DFT results

PBEsol run on LuYTa2O8 (P2) (remark: without LO-TO splitting) finished: top optical phonon = 803 cm⁻¹
HSE06 run on V₅Ru (Cmmm) finished: theoretical band gap = 0.00 eV
PBEsol run on Ag₅PdSn₂ (I4/mmm) finished: density of states within about 0.4 eV of the Fermi level = 0.348 states/eV per atom, highest zone-centre vibration of the computed cell = 170.7 cm⁻¹
PBEsol run on LaOsGe₃ (I4mm) finished: density of states within about 0.2 eV of the Fermi level = 0.382 states/eV per atom
HSE06 run on Ga₅AlN₆ (Cmmm) (remark: without LO-TO splitting) finished: top optical phonon = 669 cm⁻¹
PBEsol run on AgAl₇ (Cmmm) (remark: without LO-TO splitting) finished: top optical phonon = 324 cm⁻¹
evGW0@PBEsol run on Ga2O3 (Pbcn), -1% uniaxial strain along [001] finished: theoretical band gap = 4.55 eV [experiment: unstrained Ga2O3 (C2/m): band gap 4.8 eV (approximate)]
SevenNet-0+D3(BJ) (machine-learned potential) run on La₂InFeO₆ (R-3) (remark: not the ground state; without LO-TO splitting) finished: top optical phonon = 626 cm⁻¹